Calculated properties

Crystal	Symmetry	Case	Functional	Remark	Result	expt.
B2 CoGa	-	[001], [110] shear strain component = +2.25%	AM05	-	mean density of states in a window of roughly ±0.2 eV centred on EF 0.699 states/eV per atom; average vF 2.695 10⁵ m/s; strain-induced change in total energy 2.386 meV/atom; shear stress τ 2.984 GPa	-
ZnCd2C3N6	C2/m	+2% biaxial strain in the (010) plane, other dimensions held	PET-MAD-S 1.6 (machine-learned potential)	-	strain-induced change in total energy 8.270 meV/atom; ⟨σ∥⟩ (tension positive) 5.143 GPa	-
RbLaIn2Cl6	R3	(10-10)-plane biaxial strain: +1.6%	r2SCAN+rVV10+SOC	-	strain-induced change in total energy 0.299 meV/atom; ⟨σ∥⟩ (tension positive) 0.099 GPa	-
Zr3Ti3CoSe2	P-62m	-	vdW-DF2	-	formation enthalpy -0.60 eV per atom	-
InGa3BAs5	R3m	in the InGa3BP5 lattice	LDA	-	mean density of states in a window of roughly ±0.2 eV centred on EF 0.025 states/eV per atom	-
CsLu2F7	Cmmm	-	LDA	doubtful: it includes the strain energy of another functional's geometry	formation enthalpy -4.04 eV per atom	-
ordered SnSe0.25S0.75	Cm	-	GGA-PBEsol	doubtful	one-third of the trace of the high-frequency dielectric tensor 10.14; n∞ (orientational average) 3.185	-
ordered HgS0.8Se0.2	R3m	-	Stillinger-Weber (force field)	-	average volume per atom 25.7 Å³/atom	-
Pb2CdSnSe4	R3m	uniaxially strained by -1.6% along [0001]	MACE-MPA-0 (machine-learned potential)	-	lowest Γ-point phonon frequency excluding acoustic modes (imaginary reported as negative) 38.64 cm^-1	-
TlPF6	R-3m	-	LDA	-	lowest Γ-point phonon frequency excluding acoustic modes (imaginary reported as negative) -58.11 cm^-1	-
hexagonal InGaO3	P63/mmc	+1.6% biaxial strain in the (11-20) plane, other dimensions held	optPBE-vdW	-	calculated band-gap energy 1.08 eV	unstrained InGaO3 (β-Ga2O3 type, C2/m): band gap 3.3 eV (approximate)
YZn2Al2	I4/mmm	-	HSE	-	mean density of states in a window of roughly ±0.2 eV centred on EF 0.193 states/eV per atom; VRH shear modulus G 58.52 GPa; polycrystalline Young's modulus (Hill) 142.2 GPa; elastic constant C11 151.7 GPa; elastic constant C12 40.12 GPa; elastic constant C13 55.31 GPa	-
L12 FePd3	-	-	r2SCAN+rVV10	-	total magnetic moment per atom 1.10 Bohr magnetons per atom	saturation moment per atom 1.1 μB (Cu3Au type, atomically ordered, low temperature)
Sn3Ge3Se4Te2	Cm	-	PET-OMAD-S (machine-learned potential)	-	bulk modulus 38 GPa	-
TiAlAg2	Cmcm	-	HSE	-	mean density of states in a window of roughly ±0.4 eV centred on EF 0.549 states/eV per atom; frequency of the highest optical mode at Γ in the computed cell 280.2 cm^-1	-
Sn3S2Se4	P-3m1	-	PBE0	-	calculated band-gap energy 2.09 eV	-
hcp silver	-	-	GGA-PBEsol	-	ρ(300 K) 2.0 μΩ·cm	Ag (Fm-3m): resistivity 1.6 μΩ cm (bulk)
Hf2Mo	P4/mmm	in the Ta2Mo lattice	r²SCAN	-	ρ0λ along c 12.12 10⁻¹⁶ Ω m²	-
La2HfZrO7	Cm	at 10 GPa	r²SCAN	-	lowest Γ-point phonon frequency excluding acoustic modes (imaginary reported as negative) 103.3 cm^-1; one-third of the trace of the high-frequency dielectric tensor 4.836; n∞ (orientational average) 2.199	-
Ta5VC3	P3m1	-	GGA-PBEsol	-	bulk modulus 263 GPa	-
TiIrCu2	P4/nmm	-	HSE	-	formation enthalpy -0.37 eV per atom	-
CdB2GeO6	R-3	-	r²SCAN	-	formation enthalpy -2.14 eV per atom	-
NbCo	P2/m	-	HISS	-	calculated band-gap energy 0.00 eV	-
Te2Se	P63mc	uniaxially strained by +3% along [1-100]	HSE06+D3	-	average volume per atom 30.2 Å³/atom	-
EuScZn4	Pmmm	-	GGA-PBEsol	-	mean density of states in a window of roughly ±0.2 eV centred on EF 0.905 states/eV per atom; near-EF spin polarization 43.04 %; VRH shear modulus G 35.52 GPa; polycrystalline Young's modulus (Hill) 89.67 GPa; largest single-site spin moment (m_max) 6.755 Bohr magnetons; Hill-averaged Poisson ratio 0.262	-
Sc2CoIn	P4/mmm	-	PET-OMat-S (machine-learned potential)	-	bulk modulus 85 GPa	-
ordered Cd0.75Zn0.25Te	P-43m	-	r2SCANh	-	calculated minimum direct band gap 1.791 eV	-
Mg6ZnO7	I4/mmm	-	SevenNet-0 (machine-learned potential)	-	lowest Γ-point phonon frequency excluding acoustic modes (imaginary reported as negative) 97.29 cm^-1	-
ZrPdGeSi	Pmn21	-	PBEsol+DMFT	-	calculated band-gap energy 0.00 eV	-
Ba2IrCu	R3m	(0001)-plane biaxial strain: +0.75%	HSE	-	calculated band-gap energy 0.00 eV	-
La2Ru3Pt	R-3m	in the La2Ru3Co lattice	SevenNet-l3i5 (machine-learned potential)	-	lowest Γ-point phonon frequency excluding acoustic modes (imaginary reported as negative) 50.81 cm^-1	-
PtAlO4	Cmmm	-	GGA-PBEsol	without LO-TO splitting	top zone-centre optical mode 790 cm^-1	-